Calculated properties

orthorhombic ScTaO4 [Pnc2], substitutional N impurity at the O site, Wyck. 4c, x/a = 0.34, y/b = 0.74, z/c = 0.56 by hybrid DFT (HSE06) (remark: further charges may be stable) -> (3+/2+) triple donor level above the valence band 1.37 eV, (3+/2+) triple donor level below the conduction band 3.87 eV, (2+/1-) transition level above the valence band 1.84 eV, (2+/1-) transition level below the conduction band 3.40 eV
orthorhombic CsLiHgS2 [Cmme], substitutional N impurity at the S site by DD-RSH-CAM -> (2+/1+) double donor level above the valence band 0.92 eV, (2+/1+) double donor level below the conduction band 3.48 eV, (1+/0) donor level above the valence band 2.42 eV, (1+/0) donor level below the conduction band 1.98 eV, (0/1-) acceptor level above the valence band 3.05 eV, (0/1-) acceptor level below the conduction band 1.36 eV
orthorhombic ZnGaON [Pca2_1], N vacancy defect by r2SCAN with HSE06 band edges (remark: further charges may be stable) -> (3+/1+) transition level above the valence band 0.62 eV, (3+/1+) transition level below the conduction band 2.06 eV, (1+/0) donor level above the valence band 2.65 eV, (1+/0) donor level below the conduction band 0.03 eV
rhombohedral ordered CdSe0.25S0.75 [R3m], Se vacancy defect by hybrid DFT (HSE06) (remark: further charges may be stable) -> (2+/0) transition level above the valence band 0.91 eV, (2+/0) transition level below the conduction band 0.80 eV
monoclinic Cu2TiSe3 [C2/m], substitutional N impurity at the Se site, crystallographic site 4i, (x, y, z) = (0.09, 0, 0.84) by hybrid DFT (HSE06) -> (0/1-) acceptor level above the valence band 0.03 eV, (0/1-) acceptor level below the conduction band 0.81 eV
orthorhombic ZnTa2O6, Ta antisite on the Zn site by DD-RSH-CAM -> (3+/1+) transition level above the valence band 4.77 eV, (3+/1+) transition level below the conduction band 0.99 eV
inverse spinel Mg2SnO4 [Imma], O vacancy defect, site multiplicity 8, Wyckoff letter h, frac. coords 0 0.02 0.24 by DD-RSH-CAM (remark: further charges may be stable) -> (2+/1+) double donor level above the valence band 3.82 eV, (2+/1+) double donor level below the conduction band 2.40 eV, (1+/0) donor level above the valence band 4.08 eV, (1+/0) donor level below the conduction band 2.13 eV
α-quartz SiO2 [P3221], Ga on Si's site next to Mg on Si's site by DFT (r2SCAN) (remark: Ga_Si–Mg_Si(-3) may not be converged) -> (2-/3-) triple acceptor level above the valence band 4.06 eV